1. cubic Mg-Ti-Rh-Al compound MgTiRhAl (F-43m): mTASK directional harmonic mean hole mass ⟨1/mh*⟩⁻¹ 0.892 m0
2. cubic ordered Sn0.5Ge2.5N4 (F-43m): r²SCAN directional harmonic mean hole mass ⟨1/mh*⟩⁻¹ 0.933 m0
3. rhombohedral MgCdZn5S7 (magnesium cadmium zinc sulfide) (R3m): GGA-PBEsol directional harmonic mean hole mass ⟨1/mh*⟩⁻¹ 0.546 m0
4. tetragonal NaRbS (sodium rubidium sulfide) (P4_2/mmc): r²SCAN directional harmonic mean hole mass ⟨1/mh*⟩⁻¹ 2.484 m0
5. monoclinic Tl2GeSeTe (P2_1/m): r²SCAN directional harmonic mean hole mass ⟨1/mh*⟩⁻¹ 0.457 m0
6. monoclinic InSbSTe2 (C2/m): rVV10 (remark: doubtful: the gap is so narrow that the bands may be inverted) directional harmonic mean hole mass ⟨1/mh*⟩⁻¹ 0.645 m0
7. ScZrTaO6 (P42nm): r²SCAN directional harmonic mean hole mass ⟨1/mh*⟩⁻¹ 2.033 m0
8. RbCsMgBr4 (I4mm): BLYP (remark: doubtful) directional harmonic mean hole mass ⟨1/mh*⟩⁻¹ 1.576 m0
9. tetragonal Fr2AgYBr2Cl4 (I4/mmm): r²SCAN directional harmonic mean hole mass ⟨1/mh*⟩⁻¹ 0.822 m0
10. rhombohedral BaLa2ZrO6 (barium lanthanum zirconium oxide) (R3): WC directional harmonic mean hole mass ⟨1/mh*⟩⁻¹ 1.612 m0
11. tetragonal Zn2SnSe4 (zinc tin selenide) (I-4): rVV10 directional harmonic mean hole mass ⟨1/mh*⟩⁻¹ 0.178 m0
12. monoclinic Ca4TeSF4 (C2/m): GGA-PBEsol (remark: doubtful) directional harmonic mean hole mass ⟨1/mh*⟩⁻¹ 0.615 m0
13. triclinic MgGa2SeSTe2 (P1): BEEF-vdW directional harmonic mean hole mass ⟨1/mh*⟩⁻¹ 0.334 m0, polycrystalline shear modulus in the Voigt-Reuss-Hill approximation 17.61 GPa, Young's modulus (Voigt–Reuss–Hill average) 44.31 GPa, largest normal-mode wavenumber at the simulation cell's Brillouin-zone center 305.8 cm-1, Poisson's ratio νH in the Hill approximation 0.258, longitudinal sound speed in the polycrystalline material 3.546 km/s
14. trigonal RaAs2O6 (P-31m): DFT-LDA directional harmonic mean hole mass ⟨1/mh*⟩⁻¹ 2.309 m0
15. monoclinic ordered Sr0.5Ca0.5Bi2O4 (Cm): EV93 (remark: doubtful) directional harmonic mean hole mass ⟨1/mh*⟩⁻¹ 2.036 m0
16. trigonal DyNi2O6 (dysprosium nickel oxide) (P-31m): r²SCAN directional harmonic mean hole mass ⟨1/mh*⟩⁻¹ 3.528 m0, largest atomic spin magnetic moment 5.043 μB